Computed values

Experimentally, bulk Sb2S3 (Pnma) has a smallest direct gap of 1.72 eV (single crystal, direct, optical absorption). At the HSE06@PBE level, a sheet of Sb2S3 (R-3m) (2 layers) shows a computed minimum direct energy gap of 0.860 eV.
According to r2SCAN, ordered InP0.5Sb0.5 (#115) (remark: doubtful: the gap is so narrow that the bands may be crossed or inverted) has a computed bandgap energy of 0.1 eV.
At the HSE06 level, the (11-20) face of Sn3SeTe2 (#164) (4.5 Å film) shows an ionization potential (IP) of 5.1 eV.
At the LDA level, the (11-20) face of ordered Mg0.75Zn0.25O (#166) (4.5 Å film) shows a CBM depth below vacuum of 4.1 eV.
At the PBE level, ordered Al0.5In0.5GaO3 (#8) shows an electron band mass of 0.23 mₑ.
When MoSe2 (R3m) is measured, a = 3.292, c = 19.392 Å (3R). When MoSe2 (hexagonal, P63/mmc) is measured, the density is 6.9 g/cm³ (298 K). At the rVV10 level, 3R-MoSe2 (R3m) shows a lattice parameter a of 3.360 Å, a c-axis length of 19.60 Å, a crystallographic density Dx of 6.600 g cm⁻³, a mean nearest-neighbour (NN) spacing of 2.569 Å and an average spacing between neighboring layers of 6.532 Å.
According to PBEsol, GaAl2B2N5 (Cm) has an E_form of -1.0 eV/atom.
According to B3LYP, the (100) face of Cs2TiBrICl4 (#107) (11.1 Å film) has a CBM depth below vacuum of 4.1 eV.
At the optB88-vdW level, a freestanding sheet of ZnPTe3 (#12) (1 layer) shows a cleavage energy Ecl of 0.3 J/m^2.
At the PBE+D3(BJ) level, a sheet of SnPt2SSe5 (Cm) (2 layers) shows a cleavage energy Ecl of 0.5 J/m^2.
According to SevenNet-0+D3(BJ) (machine-learned potential), the (11-20) face of O3-NaRhO2 (6.2 Å film) has a surface energy σ of 1.5 J/m^2.
According to HSEsol, ordered Cs0.5Rb0.5KSe3 (#8) (remark: doubtful: it includes the strain energy of another functional's geometry) has an enthalpy of mixing ΔH_mix from the P1 end members RbKSe3 and CsKSe3 of -6.792 meV per atom.
Experimentally, Ge (Fd-3m) has a longitudinal speed of sound of 5400 m/s (low frequency), a transverse speed of sound of 3.1 km/s (293 K) and a Debye temperature of 370 K (diamond, 0 K). According to MACE-MPA-0 (machine-learned potential), Ge (germanium) has an isotropic aggregate VP of 5.019 km s⁻¹, a transverse wave speed cT in a polycrystalline solid of 2.867 km s⁻¹ and a ΘD (elastic) of 331.7 K.
At the rev-vdW-DF2 level, the (100) surface of MgScSe2I (I-4m2) (6.4 Å film) shows a CBM depth below vacuum of 5.0 eV.
According to PBE, the (0001) face of ordered Mg0.75Cd0.25 (#194) (5.1 Å film) has a work function φ of 3.8 eV.
At the PBE+U+D3(BJ) level, the (100) face of Mg3Zn2HgO6 (#5) (4.9 Å film) shows a surface energy σ of 1.3 J/m^2.
At the HSE06 level, the (010) face of ordered Sb2S1.5Te1.5 (#8) (8.2 Å film) shows a computed minimum direct energy gap of 1.567 eV.
According to BLYP, the (11-20) surface of TaNbC2 (P-6m2) (5.5 Å film) has a mean density of states in a window of roughly ±0.2 eV centred on EF of 0.275 states/eV per atom.
At the PBE level, Ba on the Cs site (Ba_Cs) in cubic perovskite cesium cadmium fluoride (1 in 8) shows a lattice parameter a of 4.573 Å, an average distance from the impurity site to the 12 nearest atoms of 3.002 Å and an atomic volume change ΔΩ/Ω0 of 0.916 %.
According to LDA, a neutral native S interstitial (S_i) in Ti3SnS8 (#164) (36-atom cell, from the pure elements) (remark: doubtful: it includes the strain energy of another functional's geometry) has a defect formation energy of 0.8 eV.
At the WC level, the (001) face of CrB-type tungsten monoboride (10.9 Å film) shows a mean density of states in a window of roughly ±0.2 eV centred on EF of 0.579 states/eV per atom.
According to LDA, a (0001)-oriented slab of In (indium) (about 14 Å thick, with Ag for the outermost In) has a work function φ of 4.6 eV.
According to PBEsol, Zn on the Al site (Zn_Al) in CaLaAlO4 (#107) (1 in 5) has an energy of substitution of 6.4 eV.
At the PBE+D3(BJ) level, N on the S site (N_S) (site 2 of 6) in TaMo3S6Se2 (#6) (1 in 12) (remark: doubtful) shows a mean density of states in a window of roughly ±0.4 eV centred on EF of 0.253 states/eV per atom.
At the PBE+D3(BJ) level, I on the Te site (I_Te) (site 2 of 2) in ordered ZrS0.5SeTe0.5 (#156) (1 in 8) shows a mean density of states in a window of roughly ±0.4 eV centred on EF of 0.445 states/eV per atom.
According to PBE, Ag2O (silver oxide) (#134) (under -1.6% of biaxial strain in the (001) plane) has a computed energy of the lowest unoccupied state relative to the highest occupied state of 0.000 eV.
According to optB86b-vdW, the (11-20) face of Si2CGe (#156) (7.1 Å film) has an ionization potential (IP) of 4.9 eV.
At the PBEsol level, TaMoGe2Si2 (C2/m) shows an E_form of -0.4 eV/atom.
At the PBEsol level, a sheet of Hg2Sb2Se5S shows a mean nearest-neighbour (NN) spacing of 2.494 Å, a distance between the outermost atomic planes of 5.217 Å, a lattice parameter a of 6.610 Å, a unit-cell parameter b of 6.687 Å, a mean nearest-neighbour (NN) separation for sulfur of 2.374 Å and a mean nearest-neighbour (NN) separation for selenium of 2.515 Å.
At the optB88-vdW level, a freestanding sheet of HfSeS (remark: doubtful: it includes the strain energy of another functional's geometry) shows a ΔE_mix vs. isostructural 2D HfS2 and 2D HfSe2 of 2.519 meV per atom.
At the HSE06@PBE level, the (11-20) face of ordered Mg0.5Cd0.5Te (#160) (9.3 Å film) shows an ionization potential (IP) of 6.0 eV.
At the PBE level, a neutral vacancy on the Pb sublattice (V_Pb) in rock salt lead selenide (#225) (32-atom cell, Pb-rich) (remark: doubtful) shows a defect formation energy of 2.5 eV.